Calculated properties

AgCuZr2 [P4/mmm] | hybrid DFT (HSE06) (remark: without LO-TO splitting) | top zone-centre optical mode: 175 1/cm
AuCu2In [P4/mmm] | DFT (r2SCAN) | (ρλ)_c: 8.303 10⁻¹⁶ Ω m²
D019 Co3W [P63/mmc] | HSEsol (remark: doubtful; without LO-TO splitting) | top zone-centre optical mode: 337 1/cm
CaLaAg2 [Fm-3m] | mBEEF | mean density of states in a window of roughly ±0.2 eV centred on E_F: 0.763 states/eV per atom | Fermi velocity averaged over the Fermi surface: 4.549 10⁵ m/s